Computed values

At the DFT-r2SCAN level, Ni segregated at the Σ3 (112)[1-10] symmetric tilt grain boundary in fcc Rh (solute concentration at the boundary of 1 atom/0.71 nm²) (remark: only its sign was checked against measurements) shows a change in ideal work of separation per segregant atom, Rice-Wang thermodynamic model, segregant remaining at its as-fractured site (negative if embrittling) of -0.09 eV and a change in work of separation per unit area (solute left in its as-cleaved position) of -0.02 J m⁻². According to DFT-PBEsol, HfO<sub>2</sub> (polar orthorhombic Pca2₁) doped with Y on 6.25% of the cation sublattice and charge-balanced by vacancies on 1.56% of O sites (film orientation (111), biaxial strain +2%, one Hf<sub>30</sub>Y<sub>2</sub>O<sub>63</sub> SQS, switching path: uniform, via Pbcm, oxygen through the cation planes) (remark: the same calculation in r2SCAN+rVV10 missed its lab check; real films switch at far lower fields) has an intrinsic coercive field from the maximum slope of the switching path, forward of 20.2 MV/cm and an intrinsic coercive field from the maximum slope of the switching path, backward of 19.1 MV/cm. According to ωB97M-V/SMD//B3LYP-D4, the first transition state in the aqueous cleavage of the Sn-O bond of Sn(CH3)(OH)2-OSn(OH)2CH3 (a cluster model of a tin-oxo resist) by HCl (3 further explicit waters, etchant at 1 mol/L, its parts already together, a path on which the metal first binds the new group; at this point: Sn-Cl forms) has a Sn-O WBO (bond to leaving group) of 0.55, an IAO-derived charge of the tin center of 1.82 e, an IAO-derived partial atomic charge on the O being displaced of -0.86 e and a Wiberg index for the partially formed Sn-Cl bond of 0.15. At the PBEsol ΔSCF on HSE06 geometries level, a Si atom (bonded to 1 H at 1.68 Å and 4 Si at 2.35 to 2.51 Å; bonded to the added H; 7.8 Å into the Si from the other interface) at interstitial H (charge -1; 8.8 Å into the Si from the interface) in a stack of SiO<sub>2</sub>/Si(001) at 1.5% biaxial tensile strain (remark: atoms' shifts narrowly missed their lab check; one small model of the interface; the frozen core made Si's shifts 12% too large in test molecules) shows a defect-induced shift in the Si 2p binding energy of the same atom of -0.41 eV, a Si 2p core-level shift in the initial-state approximation, with respect to the same atom in the absence of the defect of -0.42 eV and a Si 2p ΔBE, final-state part (with defect minus without, same atom) of 0.01 eV. At the DFT-HSE06 level, the point defect Mn<sub>Ti</sub> in antiferrodistortive strontium titanate (charge -2, spin 5/2, about Ci symmetry, nucleus: Ti with 6 O at 1.81 to 2.03 Å, 3.88 Å from the atom with the most spin, mean of 4 alike) (remark: hardly checked against measurements for such a metal; some of the distortion may be the host's own) shows a ⁴⁷Ti isotropic hyperfine coupling constant of -0.19 MHz and a ⁴⁷Ti anisotropic hyperfine coupling b (A∥ = a + 2b) of -0.16 MHz. At the PBEsol on HSE06 geometries level, the point defect Rh<sub>Zn</sub> in wurtzite zinc oxide (charge 0, spin 3/2, about C3v symmetry, nucleus: Zn with 4 O at 1.96 to 1.98 Å, 3.24 Å from the atom with the most spin, mean of 3 alike) (remark: the isotropic part lacks core polarization) shows an a<sub>iso</sub>(⁶⁷Zn) of -0.59 MHz and a Zn-67 anisotropic HFCC A<sub>dip</sub> (A∥ = A<sub>iso</sub> + 2A_dip) of -0.18 MHz. At the DFT-HSE06 level, V_O with added N near the a-SiO<sub>2</sub>/a-InGaZnO<sub>4</sub> interface (5.6 Å into the a-SiO<sub>2</sub> from interface 1) (remark: one site in one model) shows a net magnetic moment (spin only) in charge state +3 of 2 μB, a nearest-neighbor distance of the N atom, to O, charge state +3 of 1.233 Å, an IAO charge of the N atom, charge state +3 of 0.00 e and a largest atomic Hirshfeld spin population, on N, charge state +3 of 1.23 μB. At the DD-PBE0 on HSE06 geometries level, the V<sub>Ga</sub>-As<sub>Ga</sub> associate in zinc blende gallium arsenide in F-43m (charge -2, spin 1/2, about Cs symmetry, nucleus: Ga with 4 As at 2.44 to 2.49 Å, 10.07 Å from the atom with the most spin) shows a Voronoi spin population of the atom of 0.009 electrons. At the rev-vdW-DF2 level, the PF<sub>3</sub>/RhAl(110) adsorption system (Al/Rh-terminated, 5.9 Al(CH<sub>3</sub>)/nm² preadsorbed) (periodic surface cell of 1.01 square nanometres) (remark: the layer rearranges into a higher form than its reference, and a lower one may exist) shows a shortest P–Rh bond length between adsorbate and surface of 2.15 Å and a max. F-P bond length (adsorbate) of 1.61 Å. According to optB86b-vdW on r²SCAN geometries, Ir diffusing by the vacancy mechanism in Ni<sub>2</sub>Si (dinickel silicide) in Pnma (Ni-site species + V_Ni pair, cell setting b < a < c, chemical-potential range cut off by elemental precipitation or spontaneous vacancies, stability against other compounds not imposed) (remark: the same calculation in r2SCAN missed its lab check; diffusion in real samples may be far faster) has an activation energy for diffusion including vacancy formation in the nickel-rich limit of 2.38 eV and an activation energy for diffusion including vacancy formation in the silicon-rich limit of 1.58 eV. According to r²SCAN+rVV10, an MFM capacitor at V = 0 (film: Pca21 Hf<sub>0.5</sub>Zr<sub>0.5</sub>O<sub>2</sub> (001), both electrodes: Mo (110)) (8 cation layers thick, ordered alloy, bcc Mo strained to match the film, abrupt interfaces, single domain, polarization relative to cubic fluorite, 1/6 extra O per outermost cation at the top interface, P pointing toward that interface) (remark: not checked against measurements) has an E<sub>z</sub> in the film (+z along the out-of-plane polarization) of 0.2 MV/cm. According to DFT-PBEsol, the band of the bend of OH bonded to Ga and In (the 4th highest in wavenumber of 4 such; one mode per cell) at the reacting site before the step O-H* + O-AlCl2* → (O)2AlCl* + HCl (earlier: AlCl3 monomer binds at O-H and loses Cl as HCl) on amorphous InGaZnO4 with 6.9 OH per nm² (1.2 nm² cell) (remark: not checked against measurements; one small patch, and a learned potential made the glass; other bonds also changed, which the equation doesn't show) has an IR intensity per cell from the dynamic dipole normal to the surface of 0.5 km/mol. At the HSE06 on r²SCAN geometries level, a Zn atom (bonded to 4 O; 2.55 Å from the defect) at interstitial H (charge +1; as a hydroxyl; nearest metals Zn at 2.5 Å, Ga at 2.5 Å, Zn at 2.5 Å, Zn at 2.6 Å and Zn at 2.7 Å) in amorphous Ga-Zn-O with Ga:Zn = 1:5 (remark: such values missed their lab check; a learned potential made the glass) shows a ⁶⁷Zn C_Q of 24.3 MHz. According to r²SCAN ΔSCF on r²SCAN+rVV10 geometries, a surface Ti atom (bonded to 8 Si, and to Cl and Mo of the adsorbate; level with the adsorbate-free surface's top heavy atom; one of 2 alike) beside intact adsorbed MoCl5 on bare C54-TiSi2(001) (coverage 0.64 per nm²) (remark: its lab check passed, but had no case like this; the thin slab distorts; the surface is metastable, as it has a lower form; its calibration, in a metal, may not carry over; at best metastable, as a reacted form is lower) has a Ti 2p3/2 core-level binding energy relative to E<sub>F</sub> (calibrated against one experimental peak) of 454.03 eV. At the DFT-r2SCAN level, an O atom (bonded to 1 Ga and 2 Zn; to 1 Ga and 3 Zn without the defect; 2.79 Å from the defect) at an O vacancy with one H 3.9 Å away (charge -1; as H on metal; the missing O was bonded to 4 Zn; the metals nearest to the vacant site are Zn at 1.6 Å, Zn at 1.8 Å, Zn at 1.9 Å, Zn at 2.1 Å and Zn at 2.9 Å) in amorphous Ga-Zn-O with Ga:Zn = 1:2 (remark: not checked against measurements; a learned potential made the glass; it may ionize in a larger cell; metals trap two of the electrons, and in HSE06 such forms are almost never as stable as charge +1; without the cell's charged background, about 0.2 eV higher per unit of positive charge; with the core hole its sign may differ) shows an O 1s binding energy shift in the initial-state approximation, relative to the O mean in the pristine film of -0.46 eV and an O 1s binding energy shift without final-state effects, relative to the same atom in the absence of the defect of -0.77 eV. At the transition-state theory with Eckart tunneling on r²SCAN-D4//ωB97X-D3(BJ) level, the abstraction reaction Ni(TMEDA)Cl<sub>2</sub> + Cl -> Ni(CH<sub>3</sub>N(CH<sub>2</sub>)CH<sub>2</sub>CH<sub>2</sub>N(CH<sub>3</sub>)CH<sub>3</sub>)Cl<sub>2</sub> + HCl (gas phase) (tmeda: tetramethylethylenediamine) (remark: not checked against measurements; spin-contaminated; part of the path wasn't followed, so the barrier may be higher; a lower saddle may exist) shows a log10 k at 100 °C (high-pressure limit, k in cm³ molecule⁻¹ s⁻¹) of -15.1, a log10 k at 200 °C (high-pressure limit, k in cm³ molecule⁻¹ s⁻¹) of -14.7, a log10 k at 300 °C (high-pressure limit, k in cm³ molecule⁻¹ s⁻¹) of -14.3 and a log10 k at 400 °C (high-pressure limit, k in cm³ molecule⁻¹ s⁻¹) of -14.1.